First-principles data

At the DFT-PBEsol level, a (11-20)-oriented surface of IrNi2Sb6 (iridium nickel antimonide) (P-31m) (13.3 Å film) shows a near-Fermi-level density of states (DOS, window half-width ≈ 0.2 eV) of 0.461 states/eV per atom.
At the r2SCAN+rVV10 level, V3Ru2Fe2 intermetallic (R-3m) (remark: doubtful) shows a near-Fermi-level density of states (DOS, window half-width ≈ 0.2 eV) of 0.938 states/eV per atom, a near-E_F spin polarization of 2.39 % and a largest atomic spin magnetic moment of 2.655 Bohr magnetons.
At the r2SCAN+rVV10 level, a (1 0 1)-oriented surface of RhNi4 intermetallic (I4/mmm) (10.0 Å film) shows a near-Fermi-level density of states (DOS, window half-width ≈ 0.2 eV) of 1.029 states/eV per atom, a near-E_F spin polarization of -63.03 % and a largest atomic spin magnetic moment of 0.968 Bohr magnetons.
At the DFT-PBEsol level, a (1 1 0)-oriented surface of Co2NiB (cobalt nickel boride) (I-4) (11.8 Å film) (remark: doubtful: the cells may differ in a second way, such as a distortion that only some of them made, so their differences needn't come from the stated change) shows a near-Fermi-level density of states (DOS, window half-width ≈ 0.2 eV) of 1.051 states/eV per atom and a near-E_F spin polarization of -51.01 %.
At the hybrid DFT (HSE06) level, the (11-20) surface of MgZr2N (R3m) (9.8 Å film) shows a near-Fermi-level density of states (DOS, window half-width ≈ 0.2 eV) of 0.567 states/eV per atom.
At the SCAN+rVV10 level, a (1 0 0)-oriented surface of LaAg2Si2 (lanthanum silver silicide) (I4/mmm) (8.5 Å film) shows a near-Fermi-level density of states (DOS, window half-width ≈ 0.2 eV) of 0.458 states/eV per atom.
At the r2SCAN+rVV10 level, a (1 1 1)-oriented surface of La6NiSn2 intermetallic (Fm-3m) (17.6 Å film) shows a near-Fermi-level density of states (DOS, window half-width ≈ 0.2 eV) of 1.057 states/eV per atom.
At the PBEsol+SOC level, a (0 0 1)-oriented surface of VPd2NiGe2 (vanadium palladium nickel germanide) (P21/m) (7.2 Å film) shows a near-Fermi-level density of states (DOS, window half-width ≈ 0.2 eV) of 0.712 states/eV per atom, a largest atomic spin magnetic moment of 1.564 Bohr magnetons and a maximum magnitude of the site-projected orbital moment of 0.025 Bohr magnetons.
At the hybrid DFT (HSE06) level, a (11-20)-oriented surface of Ba6IrPt intermetallic (R-3) (7.6 Å film) shows a near-Fermi-level density of states (DOS, window half-width ≈ 0.2 eV) of 0.829 states/eV per atom.
At the DFT-PBEsol level, a (11-20)-oriented surface of Ta2Nb2C3 (tantalum niobium carbide) (R-3m) (7.8 Å film) shows a near-Fermi-level density of states (DOS, window half-width ≈ 0.2 eV) of 0.593 states/eV per atom.
According to rVV10+SOC, NbIr3 (P63/mmc) has a near-Fermi-level density of states (DOS, window half-width ≈ 0.2 eV) of 0.423 states/eV per atom.
At the DFT (LDA) level, a (0 0 1)-oriented surface of Sr3MgIn intermetallic (Cmcm) (8.7 Å film) (remark: doubtful) shows a near-Fermi-level density of states (DOS, window half-width ≈ 0.2 eV) of 0.821 states/eV per atom.
At the DFT (r2SCAN) level, the (110) surface of SrCa5Zn4 (P4/mmm) (7.8 Å film) shows a near-Fermi-level density of states (DOS, window half-width ≈ 0.2 eV) of 0.829 states/eV per atom.
At the DFT (r2SCAN) level, a (1 1 0)-oriented surface of Ti5NiGa4 intermetallic (P4/mmm) (7.8 Å film) (remark: doubtful) shows a near-Fermi-level density of states (DOS, window half-width ≈ 0.2 eV) of 1.015 states/eV per atom.
According to hybrid DFT (HSE06), Y4PtIn3 intermetallic (P4/mmm) has a near-Fermi-level density of states (DOS, window half-width ≈ 0.2 eV) of 0.459 states/eV per atom.
At the HSEsol level, eta-AuSn4 (0 1 0) (Ccce) (17.6 Å film) (remark: doubtful) shows a near-Fermi-level density of states (DOS, window half-width ≈ 0.2 eV) of 0.454 states/eV per atom.
According to DFT (LDA), Zr2RhNi6 intermetallic (C2/m) has a near-Fermi-level density of states (DOS, window half-width ≈ 0.2 eV) of 1.000 states/eV per atom.
At the DFT-PBEsol level, the (110) surface of BaY4In5 (P4/mmm) (10.7 Å film) shows a near-Fermi-level density of states (DOS, window half-width ≈ 0.2 eV) of 0.712 states/eV per atom.
According to DFT-PBEsol, a (1 0 1)-oriented surface of RuIrCu intermetallic (P4/nmm) (10.4 Å film) has a near-Fermi-level density of states (DOS, window half-width ≈ 0.2 eV) of 0.992 states/eV per atom.
At the hybrid DFT (HSE06) level, As1 Ni1 Sb1 (1 0 0) (Pmn21) (9.3 Å film) shows a near-Fermi-level density of states (DOS, window half-width ≈ 0.2 eV) of 0.286 states/eV per atom.
At the HSE12s level, a (10-10)-oriented surface of V2FePt6 intermetallic (P-62m) (6.4 Å film) (remark: not the ground state) shows a near-Fermi-level density of states (DOS, window half-width ≈ 0.2 eV) of 0.416 states/eV per atom, a near-E_F spin polarization of 3.59 % and a largest atomic spin magnetic moment of 3.755 Bohr magnetons.
According to DFT (LDA), a (1 0 0)-oriented surface of TiV3 intermetallic (P4/nmm) (8.9 Å film) has a near-Fermi-level density of states (DOS, window half-width ≈ 0.2 eV) of 1.312 states/eV per atom.
According to DFT (r2SCAN), a (110)-cut slab of YScIrZn intermetallic (about 10 Å thick) has a near-Fermi-level density of states (DOS, window half-width ≈ 0.2 eV) of 0.796 states/eV per atom.
According to HSE03+SOC, a (0001)-oriented surface of Rh2Pt intermetallic (P-3m1) (13.2 Å film) has a near-Fermi-level density of states (DOS, window half-width ≈ 0.2 eV) of 1.177 states/eV per atom.
According to DFT-PBEsol, a (0 0 1)-oriented surface of PdAu4Ag4 intermetallic (I4/mmm) (6.0 Å film) (remark: doubtful: the k-mesh, or the interpolation on it, may be too coarse) has a near-Fermi-level density of states (DOS, window half-width ≈ 0.2 eV) of 0.310 states/eV per atom.
At the hybrid DFT (HSE06) level, a (1 0 0)-oriented surface of Pd7GaAs2 (palladium gallium arsenide) (I4/mmm) (7.9 Å film) shows a near-Fermi-level density of states (DOS, window half-width ≈ 0.2 eV) of 0.270 states/eV per atom.
According to optB86b-vdW, a (0 1 0)-oriented surface of Au4Al intermetallic (Cmmm) (19.5 Å film) has a near-Fermi-level density of states (DOS, window half-width ≈ 0.2 eV) of 0.308 states/eV per atom.
According to DFT-PBEsol, a (0 0 1)-oriented surface of PdNi4Cu4 intermetallic (I4/mmm) (7.1 Å film) has a near-Fermi-level density of states (DOS, window half-width ≈ 0.2 eV) of 1.195 states/eV per atom and a largest atomic spin magnetic moment of 0.576 Bohr magnetons.
At the hybrid DFT (HSE06) level, the (10-11) surface of Ta2N (P-31m) (6.7 Å film) shows a near-Fermi-level density of states (DOS, window half-width ≈ 0.2 eV) of 0.430 states/eV per atom.
According to r2SCAN+SOC, a (1 0 0)-oriented surface of Sr8Ag intermetallic (I4/mmm) (6.8 Å film) has a near-Fermi-level density of states (DOS, window half-width ≈ 0.2 eV) of 1.222 states/eV per atom.
At the TASK level, a (1 1 0)-oriented surface of ZrAu2Ga intermetallic (Fm-3m) (11.6 Å film) shows a near-Fermi-level density of states (DOS, window half-width ≈ 0.2 eV) of 0.471 states/eV per atom.
According to DFT (r2SCAN), TiNb2Mo intermetallic (Fm-3m) has a near-Fermi-level density of states (DOS, window half-width ≈ 0.2 eV) of 1.454 states/eV per atom and an average band velocity magnitude at E_F of 4.526 10⁵ m/s.